{"compound": "Sc4As3Se", "space_group": "Pm-3m", "method": "PBEsol", "bulk modulus [GPa]": 94}
{"compound": "In2AlTe2S2", "space_group": "Cm, monoclinic", "method": "PET-OMAD-S (machine-learned potential)", "bulk modulus [GPa]": 41}
{"compound": "MgLaCoAl2", "space_group": "P4/mmm", "method": "PBEsol", "bulk modulus [GPa]": 79}
{"compound": "CaSrBa2S4", "space_group": "Cmmm, orthorhombic", "method": "PBEsol", "bulk modulus [GPa]": 51}
{"compound": "Cs3K2AuSb2", "space_group": "R-3m", "method": "PET-MAD-S 1.6+D3(BJ) (machine-learned potential)", "bulk modulus [GPa]": 17}
{"compound": "Cs4OI2", "space_group": "I4/mmm", "method": "PBEsol", "bulk modulus [GPa]": 11}
{"compound": "ZrHf2S3Se3", "space_group": "P3m1, trigonal", "method": "MACE-MPA-0+D3(BJ) (machine-learned potential)", "bulk modulus [GPa]": 33}
{"compound": "Pt2ZnMgO6", "space_group": "R3, rhombohedral", "method": "PBEsol", "bulk modulus [GPa]": 206}